First-principles data

MACE-MPA-0 (machine-learned potential) gives SrGe4O9 (C2) a Hill shear modulus of 51.59 GPa, a modulus of elasticity (Hill average) of 134.7 GPa, a VRH Poisson's ratio of 0.306, an aggregate compressional wave velocity V$_{P}$ of 6.231 km/s, a shear sound speed (polycrystalline) of 3.295 km/s and a Debye temperature (elastic) of 465.9 K.
rVV10 gives BeHg$_{3}$S$_{4}$ (I-42m) a Hill shear modulus of 19.82 GPa, a modulus of elasticity (Hill average) of 53.61 GPa, an elastic constant C$_{11}$ of 77.84 GPa, an elastic constant C$_{12}$ of 52.50 GPa and an elastic constant C$_{13}$ of 52.30 GPa.
DFT-PBEsol predicts that CuOTeY (P4/nmm) has a Hill shear modulus of 34.17 GPa, a modulus of elasticity (Hill average) of 90.24 GPa, an elastic constant C$_{11}$ of 171.4 GPa, an elastic constant C$_{12}$ of 49.01 GPa and an elastic constant C$_{13}$ of 55.79 GPa.
PET-OMat-S (machine-learned potential) gives CdK$_{2}$O$_{2}$ (I4/mmm) a Hill shear modulus of 14.22 GPa, a modulus of elasticity (Hill average) of 36.23 GPa, an elastic constant C$_{11}$ of 40.11 GPa, an elastic constant C$_{12}$ of 10.70 GPa, an elastic constant C$_{13}$ of 18.04 GPa and an elastic constant C$_{33}$ of 85.04 GPa.
PET-MAD-S 1.6 (machine-learned potential) gives MgO$_{8}$Sc$_{4}$Zn (R3m) a Hill shear modulus of 72.13 GPa, a modulus of elasticity (Hill average) of 188.0 GPa, an elastic constant C$_{11}$ of 279.9 GPa, an elastic constant C$_{12}$ of 112.8 GPa, an elastic constant C$_{13}$ of 99.46 GPa and an elastic constant C$_{33}$ of 251.4 GPa.
SevenNet-l3i5 (machine-learned potential) predicts that Al$_{4}$Ru$_{5}$W (P4/mmm) has a Hill shear modulus of 62.84 GPa, a modulus of elasticity (Hill average) of 168.1 GPa, an elastic constant C$_{11}$ of 237.8 GPa, an elastic constant C$_{12}$ of 135.3 GPa, an elastic constant C$_{13}$ of 130.2 GPa and an elastic constant C$_{33}$ of 284.3 GPa.
PET-OMAD-S+D3(BJ) (machine-learned potential) predicts that KLi2Sb (Pmmn) has a Hill shear modulus of 19.15 GPa, a modulus of elasticity (Hill average) of 43.85 GPa, a VRH Poisson's ratio of 0.145, an aggregate compressional wave velocity V$_{P}$ of 3.922 km/s, a shear sound speed (polycrystalline) of 2.528 km/s and a Debye temperature (elastic) of 285.6 K.
HSE06+D3(BJ) predicts that AlGa$_{2}$InO$_{6}$ (Cm) has a Hill shear modulus of 55.46 GPa, a modulus of elasticity (Hill average) of 136.1 GPa, a highest zone-center phonon frequency of the computed cell of 776.3 cm^-1, a mixing energy relative to InGaO$_{3}$ and AlGaO$_{3}$ in the Cmc21 structure of 31.19 meV per atom and a VRH Poisson's ratio of 0.227.
DFT-PBEsol gives Al2SnSe (I-42d) a Hill shear modulus of 24.05 GPa, a modulus of elasticity (Hill average) of 62.28 GPa, an elastic constant C$_{11}$ of 70.27 GPa, an elastic constant C$_{12}$ of 42.67 GPa and an elastic constant C$_{13}$ of 38.92 GPa.
DFT-PBEsol predicts that KLaO$_{6}$Sn$_{2}$ (C2/m) has a Hill shear modulus of 31.96 GPa, a modulus of elasticity (Hill average) of 85.55 GPa, a VRH Poisson's ratio of 0.338, an aggregate compressional wave velocity V$_{P}$ of 5.349 km/s and a shear sound speed (polycrystalline) of 2.644 km/s.
MACE-MPA-0 (machine-learned potential) gives TaTi2C (P63/mmc) (remark: doubtful: the cell is unstable against strain in DFT) a Hill shear modulus of 23.38 GPa, a modulus of elasticity (Hill average) of 67.27 GPa, an elastic constant C$_{11}$ of 263.1 GPa, an elastic constant C$_{12}$ of 220.6 GPa, an elastic constant C$_{13}$ of 113.5 GPa and an elastic constant C$_{33}$ of 248.8 GPa.
PET-OMat-S (machine-learned potential) predicts that LuZr$_{4}$ (I4/m) has a Hill shear modulus of 24.86 GPa, a modulus of elasticity (Hill average) of 66.97 GPa, an elastic constant C$_{11}$ of 102.1 GPa, an elastic constant C$_{12}$ of 52.17 GPa, an elastic constant C$_{13}$ of 62.76 GPa and an elastic constant C$_{33}$ of 96.01 GPa.
MACE-MPA-0 (machine-learned potential) gives N$_{6}$NbV$_{2}$Zr$_{3}$ (P3m1) a Hill shear modulus of 102.5 GPa, a modulus of elasticity (Hill average) of 269.2 GPa, an elastic constant C$_{11}$ of 372.9 GPa, an elastic constant C$_{12}$ of 167.9 GPa, an elastic constant C$_{13}$ of 185.2 GPa and an elastic constant C$_{33}$ of 346.4 GPa.
MACE-MPA-0 (machine-learned potential) gives S$_{8}$Si$_{2}$TaY (I-4m2) a Hill shear modulus of 28.27 GPa, a modulus of elasticity (Hill average) of 74.90 GPa, an elastic constant C$_{11}$ of 101.7 GPa, an elastic constant C$_{12}$ of 31.68 GPa, an elastic constant C$_{13}$ of 59.23 GPa and an elastic constant C$_{33}$ of 183.1 GPa.
MACE-MPA-0 (machine-learned potential) predicts that Fe$_{3}$GaSi$_{2}$ (P6/mmm) has a Hill shear modulus of 78.03 GPa, a modulus of elasticity (Hill average) of 196.6 GPa, an elastic constant C$_{11}$ of 260.1 GPa, an elastic constant C$_{12}$ of 108.2 GPa, an elastic constant C$_{13}$ of 72.85 GPa and an elastic constant C$_{33}$ of 212.2 GPa.
PET-OMat-S (machine-learned potential) gives In$_{2}$P$_{2}$Sr (R-3m) a Hill shear modulus of 28.31 GPa, a modulus of elasticity (Hill average) of 71.44 GPa, an elastic constant C$_{11}$ of 97.52 GPa, an elastic constant C$_{12}$ of 21.43 GPa, an elastic constant C$_{13}$ of 29.64 GPa and an elastic constant C$_{33}$ of 93.18 GPa.
SevenNet-0 (machine-learned potential) predicts that LuCoSi (P4/nmm) has a Hill shear modulus of 40.36 GPa, a modulus of elasticity (Hill average) of 105.3 GPa, an elastic constant C$_{11}$ of 157.8 GPa, an elastic constant C$_{12}$ of 66.75 GPa, an elastic constant C$_{13}$ of 64.45 GPa and an elastic constant C$_{33}$ of 113.1 GPa.
MACE-MPA-0 (machine-learned potential) predicts that AgInZr (F-43m) has a Hill shear modulus of 30.76 GPa, a modulus of elasticity (Hill average) of 82.11 GPa, an elastic constant C$_{11}$ of 118.3 GPa, an elastic constant C$_{12}$ of 65.01 GPa, an elastic constant C$_{44}$ of 33.87 GPa and a VRH Poisson's ratio of 0.335.
DFT-r2SCAN gives GaN$_{3}$Sc$_{2}$ (Immm) a Hill shear modulus of 131.7 GPa, a modulus of elasticity (Hill average) of 327.9 GPa, a VRH Poisson's ratio of 0.245, an aggregate compressional wave velocity V$_{P}$ of 8.706 km/s and a shear sound speed (polycrystalline) of 5.062 km/s.
Stillinger-Weber (force field) gives Cd$_{6}$S$_{3}$Se$_{2}$Te (P1) a Hill shear modulus of 33.06 GPa, a modulus of elasticity (Hill average) of 82.64 GPa, a VRH Poisson's ratio of 0.250, an aggregate compressional wave velocity V$_{P}$ of 4.293 km/s, a shear sound speed (polycrystalline) of 2.479 km/s and a Debye temperature (elastic) of 272.6 K.
PET-OMat-S (machine-learned potential) gives CuNi$_{2}$Sn (P6$_{3}$/mmc) a Hill shear modulus of 26.12 GPa, a modulus of elasticity (Hill average) of 73.53 GPa, an elastic constant C$_{11}$ of 200.8 GPa, an elastic constant C$_{12}$ of 145.4 GPa, an elastic constant C$_{13}$ of 66.07 GPa and an elastic constant C$_{33}$ of 236.7 GPa.
PET-OMAD-S (machine-learned potential) predicts that N$_{4}$TiW$_{2}$Zr (Amm2) has a Hill shear modulus of 196.3 GPa, a modulus of elasticity (Hill average) of 482.4 GPa, a VRH Poisson's ratio of 0.229, an aggregate compressional wave velocity V$_{P}$ of 7.031 km/s, a shear sound speed (polycrystalline) of 4.170 km/s and a Debye temperature (elastic) of 630.9 K.
DFT-PBEsol predicts that AsCaNaO$_{4}$ (I-4) has a Hill shear modulus of 11.10 GPa, a modulus of elasticity (Hill average) of 30.33 GPa, an elastic constant C$_{11}$ of 63.50 GPa, an elastic constant C$_{12}$ of 34.85 GPa and an elastic constant C$_{13}$ of 30.16 GPa.
MACE-MPA-0 (machine-learned potential) predicts that Pt$_{4}$RuTa (F-43m) has a Hill shear modulus of 93.56 GPa, a modulus of elasticity (Hill average) of 249.9 GPa, an elastic constant C$_{11}$ of 373.2 GPa, an elastic constant C$_{12}$ of 193.4 GPa, an elastic constant C$_{44}$ of 96.09 GPa and a VRH Poisson's ratio of 0.336.